## Ca2Pd6As3 in P31m, neutral As_Pd center (10-fold site), 33-atom cell, from the pure elements
HSE results
remark: doubtful: it includes the strain energy of another functional's geometry
ΔEf: 0.73 eV

## Ag4Cu in I4/mmm, neutral V_Ag center (next to 8 Ag and 4 Cu), 25-atom cell, Cu-rich
r²SCAN+SOC results
ΔEf: 1.09 eV

## Ti3GaCN in P-3m1, neutral V_Ti center (next to 6 N), 48-atom cell, from the pure elements
SevenNet-0 (machine-learned potential) results
ΔEf: 3.79 eV

## C15 LuRh2, neutral V_Lu center, 24-atom cell, Lu-rich
SevenNet-0 (machine-learned potential) results
ΔEf: 3.18 eV

## Ba2SrReO6 in C2/m, neutral O_i center, 30-atom cell, from the pure elements
r²SCAN results
ΔEf: -1.12 eV

## In3Ga4AlN8 in Pm, neutral In_i center, 32-atom cell, from the pure elements
MS2 results
remark: doubtful: it includes the strain energy of another functional's geometry
ΔEf: 5.98 eV

## Ti2FeRh2CuAl2 in P-4m2, neutral Ti_Fe center, 32-atom cell, from the pure elements
GGA-PBEsol results
ΔEf: 0.48 eV

## hexagonal perovskite Ba3LaRu2O9, neutral O_i center, 30-atom cell, from the pure elements
r²SCAN+D3(BJ) results
remark: doubtful: it includes the strain energy of another functional's geometry
ΔEf: 0.59 eV

## NbBSe in R-3m, neutral V_Se center, 24-atom cell, from the pure elements
DFT-LDA results
remark: doubtful: it includes the strain energy of another functional's geometry
ΔEf: 2.60 eV

## barium stannate (BaSnO3) in P4/mmm, neutral V_O center (site 2 of 2), under -3% of biaxial strain in the (001) plane, 30-atom cell, from the pure elements
GGA-PBEsol results
ΔEf: 4.34 eV

## CaPtPdAl2 in P4/nmm, neutral V_Ca center, 40-atom cell, from the pure elements
PET-OMat-S (machine-learned potential) results
ΔEf: 2.87 eV

## Pb7Bi4Se13 in P-1, neutral V_Se center (site 7 of 7), 48-atom cell, from the pure elements
r²SCAN+rVV10 results
remark: doubtful: it includes the strain energy of another functional's geometry
ΔEf: 2.06 eV

## Sc4PdGa3 in Pmm2, neutral V_Ga center (site 1 of 3), 32-atom cell, from the pure elements
optB88-vdW results
remark: doubtful: it includes the strain energy of another functional's geometry
ΔEf: 1.94 eV

## VTaO4 in I-4m2, neutral Vac_V center, 30-atom cell, from the pure elements
r²SCAN results
ΔEf: 3.36 eV

## SnGe4O9 in C2, neutral Ge_i center, 28-atom cell, from the pure elements
r²SCAN+SOC results
remark: doubtful: it includes the strain energy of another functional's geometry
ΔEf: 1.69 eV

## CaH4SeO6 in C2/c, neutral V_O center (next to 1 Se), 24-atom cell, from the pure elements
GGA-PBEsol results
ΔEf: 1.08 eV